tetragonal BaO2 in I4/mmm, tetragonal (ion: Cu, by: interstitial, directions: 1) was studied in a search for hops corrected in HSE06 (with a learned potential, which alone relaxed some or all structures), where its HSE06 diffusion barrier for interstitial copper along the most favourable path equals 0.157 eV.